Computed values

We ran LAK on r²SCAN geometries on a Zn atom (bonded to 3 O; to 4 O without the defect; 2.58 Å from the defect) at an O vacancy (charge 0; the missing O was bonded to 1 In, 1 Ga and 2 Zn; nearest metals Ga at 1.7 Å, In at 1.8 Å, Zn at 2.5 Å, Zn at 2.6 Å and Ga at 3.4 Å) in amorphous InGaZnO₄ generated with a cooling rate of 270 K/ps (remark: such values missed their lab check; a learned potential made the glass) and found that its quadrupole coupling C_Q of ⁶⁷Zn is 58.9 MHz. We ran r²SCAN+rVV10 on tricarbonyl(trimethylenemethane)ruthenium adsorbed on a full inhibitor layer of 1-hexyne (bound by BuCCH → C6H9* + ½ H2; 6.1 per nm²) on bare (111) face of copper (1.48 nm² surface unit cell) (remark: not checked against measurements) and found that its molecular adsorption energy (negative if bound) is -0.31 eV. When the extrinsic stacking fault on (0001) in CdS [P63mc] (repeated every 51 Å) is calculated with r²SCAN (remark: not checked against measurements), the calculated band gap narrowing is 0.038 eV, the valence band edge relative to the perfect crystal's is 0.013 eV and the conduction band edge relative to the perfect crystal's is -0.025 eV. When the reaction O-H* + Hf(MeCp)2Me2 → O-Hf(MeCp)2Me* + CH4 (Hf(MeCp)2Me2 = dimethylbis(methylcyclopentadienyl)hafnium) on a-WO₃ with 4.1 OH/nm² (W native oxide model) (supercell area 1.46 nm², p_gas = 10 Pa) is calculated with transition-state theory on r²SCAN+rVV10 (remark: this method missed its lab check on sticking probabilities; one patch of a glass that a learned potential made), the Arrhenius activation energy of the reaction from the adsorbed state (250 °C) is 0.19 eV, the log10 of the prefactor of the reaction from the adsorbed state in s⁻¹ (250 °C) is 11.9, the log10 of the rate constant of the reaction from the adsorbed state in s⁻¹ (250 °C) is 10.0, the log10 of the reverse rate constant in s⁻¹ (250 °C) is -9.1 and the log10 of the reaction probability per collision (250 °C) is -0.1. When a complex of an interstitial Na atom and a B-for-Si substitution (Naᵢ–B(Si)) in α-quartz SiO₂ [P3₂21, No. 154] (charge +1, C1 symmetry, local vibrational mode: the 3rd highest of 4, in a phonon gap) is calculated with HSE06 at r²SCAN's lattice (remark: its lab check passed, but had no case like this), the harmonic wavenumber is 926 cm-1. We ran r²SCAN with HSE06 band edges on interstitial Co in C [Fd-3m] (with the pure elements as reservoirs) (remark: a lower state may be missing; not checked against measurements) and found that its formation energy with Fermi level in mid gap is 14.92 eV and its most stable charge with Fermi level in mid gap is 0.00 e. We ran r²SCAN on an O atom (bonded to 2 In and 2 Ga; 2.78 Å from the defect) at an O vacancy holding one H (charge +1; as H on metal; the missing O was bonded to 3 In and 1 Ga; nearest metals Ga at 1.8 Å, In at 2.3 Å, In at 2.4 Å, Ga at 3.2 Å and In at 3.3 Å) in amorphous In-Ga oxide (In:Ga = 1:1) (remark: not checked against measurements; a learned potential made the glass; without the cell's charged background, about 0.2 eV higher per unit of positive charge; with the core hole its sign may differ) and found that its initial-state O 1s binding-energy shift (relative to its element's mean in the defect-free film) is 0.51 eV and its initial-state O 1s binding-energy shift (relative to the same atom without the defect) is -0.12 eV. When N diffusion into the Ni/Si-terminated NiSi(111) surface (axes b < a < c, the most weakly bound atom of an adsorbed layer of 10.4 N atoms/nm² (8 per cell), with the others left on the surface, from its most stable site up to 2.15 Å deep to that 2.15 to 4.3 Å deep) is calculated with rev-vdW-DF2 (remark: not checked against measurements; a whole plane shifted sideways, so it may depend on the slab's size; metastable, as a structure with a displaced host atom lies lower), the overall barrier (without zero-point energy) is 1.84 eV, the zero-point correction to the barrier is -0.03 eV and the rate prefactor (300 °C) is 7.8e+12 s⁻¹. We ran r²SCAN+rVV10 on a slab model of the orthorhombic Pca21 HfO₂ (001) surface (free-standing, 6 cation layers) (polar axis c, with 1 × (3 O replaced by 2 N) on each face per 26 Å² cell, faces named by its polarization as cut) (remark: not checked against measurements; the film left that phase as it relaxed, and what it became depends on the search) and found that its mean bond length in cation layer 1 (counted from the polarization's positive face) is 2.083 Å, its mean bond length in cation layer 2 (counted from the polarization's positive face) is 2.115 Å, its mean bond length in cation layer 3 (counted from the polarization's positive face) is 2.129 Å, its mean bond length in cation layer 4 (counted from the polarization's positive face) is 2.125 Å, its mean bond length in cation layer 5 (counted from the polarization's positive face) is 2.123 Å and its mean bond length in cation layer 6 (counted from the polarization's positive face) is 2.055 Å. We ran ωB97X-D3(BJ) on gaseous Mo(CO)2(PH3) (name: dicarbonyl(phosphine)molybdenum) and found that its Hirshfeld charge on the Mo atom is 0.39 e, its Hirshfeld charge on each carbonyl ligand is -0.24 e and its Hirshfeld charge on the phosphine ligand is 0.09 e. When WO(N(CH₃)₂) adsorbed on the W(110) surface is calculated with RPBE//rev-vdW-DF2 (remark: the same calculation in rev-vdW-DF2 missed its lab check), the formation energy (against W(s), CH4(g), NH3(g), H2O(g) and H2(g)) is 1.08 eV. We ran GGA-PBEsol on oxygen-deficient ferroelectric o-phase ZrO₂ (Pca2_1), uncompensated, O-site vacancy fraction 1.56% ((111) layer strained 0% along both in-plane axes, Zr₃₂O₆₃ cell, single ferroelectric domain, long axis labeled 1, polarized along axis 3 relative to the fluorite structure) (remark: not checked against measurements) and found that its piezoelectric constant d33,f of a clamped film (along its normal) is -2.10 pm/V. We ran r²SCAN+rVV10 on an isolated slab with 6 metal-atom layers built from bulk P21/c Hf₀.₅Zr₀.₅O₂ in the (010) orientation (Hf planes alternating with Zr planes, H₂O coverage: 1 per 27 Å² cell on each face) (remark: not checked against measurements; sensitive to the arrangement of H) and found that its mean bond length of O bound to 2 cations (at the face with the lower vacuum level) is 2.03 Å, its mean Bader charge of O bound to 2 cations (at the face with the lower vacuum level) is -1.26 e, its mean bond length of O bound to 3 cations (at the face with the lower vacuum level) is 2.13 Å, its mean Bader charge of O bound to 3 cations (at the face with the lower vacuum level) is -1.32 e, its mean bond length of OH bound to 2 cations (at the face with the lower vacuum level) is 2.16 Å and its mean Bader charge of OH bound to 2 cations (at the face with the lower vacuum level) is -0.68 e. We ran rev-vdW-DF2//r²SCAN+rVV10 on the reaction [C2HN3]H* + RuO4 → [C2HN3]ORuO2(OH)* at a full inhibitor layer of 1,2,4-triazole (bound by triazole → C2H2N3* + ½ H2; 5.6 per nm²) on pristine TiN(100) (1.78 nm² surface unit cell) (remark: not checked against measurements) and found that its transition-state energy (relative to the separated reactants) is 1.14 eV, its activation barrier (from the adsorbed state) is 1.53 eV and its reaction energy (from the separated reactants to the adsorbed products) is -1.51 eV. We ran r²SCAN on strontium-doped tetragonal HfO₂ (space group P42/nmc) with Sr on 3.12% of its cation sites and compensating vacancies on 1.56% of its O sites (epitaxially strained to the (111) plane of the polar phase at -3% biaxial strain, in its own lowest-energy orientation, single Hf₃₁SrO₆₃ SQS) (remark: not checked against measurements; the tetragonal cell is distorted, and is tetragonal only on average) and found that its shortest edge of the pseudocubic cell is 5.103 Å, its middle edge of the pseudocubic cell is 5.110 Å and its longest edge of the pseudocubic cell is 5.240 Å. When CeO₂ [Fm3̄m, No. 225] (fluorite structure, (111)[112̄] shear, other stress components relaxed) is calculated with r²SCAN (remark: not checked against measurements; in r2SCAN an instability sets in before the peak), the engineering shear strain at the peak stress is 28 %.